Calculated properties

Compound  Space group  System  Functional  Remark  ΔEf [eV atom⁻¹]
RuCo2  P-3m1  -  DFT (PBE)  -  0.18
Pd₂TeS₃  P2₁, monoclinic  -  PW91  doubtful: it includes the strain energy of another functional's geometry  -0.13
Li₃AlGa₂O₆  C2/m, monoclinic  -  DFT (PBEsol)  -  -2.15
Ge₂N₂O  Cmc2₁, orthorhombic  -  DFT (PBEsol)  -  -0.60
In₂GaAlAs₄  Pm, monoclinic  -  DFT (PBE)  -  -0.29
Ca4Se3SO12  Pm  -  DFT (r2SCAN)  doubtful: it includes the strain energy of another functional's geometry  -2.11
Ge2BiSbSe5  Cm  -  DFT (PBEsol)  -  -0.24
HfTiS₂Se₂  Pm, monoclinic  freestanding sheet, 1L  PBE+D3(BJ)  -  -1.27
Ge₄SSe₃  Pm, monoclinic  -  r2SCAN+rVV10  -  -0.23
Fe2CoNi  P4/mmm  -  DFT (LDA)  -  0.00
cubic ZnIn₂S₄  Fd3̄m, cubic  -  DFT (PBE)  -  -0.61
Sn₅ZnO₆  Pmm2, orthorhombic  -  PBE+D3(BJ)  -  -1.30
Rb₂SnBr₃Cl₃  Fmm2, orthorhombic  -  PET-OMat-S (machine-learned potential)  -  -1.51
PdNiIn₃  P3m1, trigonal  -  revPBE  doubtful: it includes the strain energy of another functional's geometry  -0.22
TiTaGe2Si2  C2  -  PET-OMat-S (machine-learned potential)  -  -0.40
Ga4Al2N3P3  P3m1  -  revPBE  doubtful: it includes the strain energy of another functional's geometry  -0.28